First-principles data

- amorphous TiSi2O6, one Ar atom, at one cell's bottleneck, in a ring of 2 Ti, 4 Si and 6 O atoms, centred 2.19 Å from the nearest atom of the undisturbed glass, closest contact Ar to O 2.67 Å: PBE0-D3(BJ) on r²SCAN+rVV10 geometries (remark: not checked against measurements; a learned potential made the glass; bonds of the glass change) activation energy of permeability (peak of the lowest-barrier path across the glass, gas-phase reference) 1.41 eV, activation energy for diffusion, from the most stable site to the top of the easiest path through the glass 1.64 eV